optB88-vdW//r²SCAN+rVV10 gives H2 adsorbed on amorphous Si3N4 with 4.3 NH2 and 4.3 NH per nm², carrying the product of N-H* + Ru(cymene)(chd) → N-Ru(cymene)(chd·H)* (1.16 nm² cell) (remark: not checked against measurements; one patch of a glass that a learned potential made; the reference surface relaxed to a lower form; the slab has a lower form) a molecular adsorption energy, E(surface + molecule) − E(surface) − E(molecule) of -0.14 eV.
transition-state theory on rev-vdW-DF2//r²SCAN+rVV10 predicts that tricarbonyl(trimethylenemethane)ruthenium adsorbed on a full inhibitor layer of phenol (bound by phenol → C6H5O* + ½ H2; 2.5 per nm²) on bare Ru(0001) (1.57 nm² cell) (remark: not checked against measurements; with estimated vibrations) has a lg(k_des/s⁻¹), molecular desorption, T = 150 °C of 12.8.
transition-state theory on rev-vdW-DF2//r²SCAN+rVV10 predicts that HfCl4 adsorbed on a full inhibitor layer of octylphosphonic acid (bound by OctPO3H2 → PC8H18O3* + ½ H2; 5.4 per nm²), less one molecule per cell, on bare Cu(111) (1.48 nm² cell, gas at 10 Pa) (remark: not checked against measurements; the reference layer relaxed to a lower form; with estimated vibrations) has a log10 of the fractional coverage of physisorbed or chemisorbed intact molecules in equilibrium with the gas at 250 °C, not counting reactions of -10.6.
rev-vdW-DF2//r²SCAN+rVV10 gives tricarbonyl(cycloheptatriene)molybdenum adsorbed on a full inhibitor layer of ethanol (bound by EtOH → C2H5O* + ½ H2; 6.7 per nm²), less one molecule per cell, on bare (100) face of TiN (1.78 nm² cell) (remark: not checked against measurements) a molecular adsorption energy, E(surface + molecule) − E(surface) − E(molecule) of -0.53 eV.